First-principles data

transition-state theory on r2SCAN+rVV10 gives tricarbonyl(trimethylenemethane)ruthenium adsorbed on a full inhibitor layer of octylphosphonic acid (bound by OctPO3H2 → PC8H18O3* + ½ H2; 5.0 per nm²), less one molecule per cell, on TiN (100), bare (1.78 nm² surface unit cell, gas-phase pressure of 10 Pa) (remark: not checked against measurements; its electronic state is in doubt; with estimated vibrations) a lg θ<sub>eq</sub> for molecular adsorption at 250 °C, with no reactions considered of -9.2.